Calculated properties

We ran r2SCAN-L on zirconium nickel silicide (ZrNi2Si2) (space group I4/mmm, no. 139) and found that its theoretical band gap is 0.0 eV. When nickel iridium germanide (NiIrGe2) (space group Pmc21, no. 26) ((1,1) superlattice) is calculated with MACE-MPA-0 (machine-learned potential), the K0 is 148 GPa.